Zr3O2 (space group R-3c)
functional: MS1
DOS near EF (about ±0.4 eV): 0.272 states/eV per atom

Ag7Cu2In3 (space group Pm)
functional: HSEsol
DOS near EF (about ±0.4 eV): 0.240 states/eV per atom

In9Y2Mg (space group P4/mmm)
functional: r2SCAN+SOC
DOS near EF (about ±0.4 eV): 0.422 states/eV per atom

W4Mo2C3 (space group Cm)
functional: MS-PBEl
DOS near EF (about ±0.4 eV): 0.564 states/eV per atom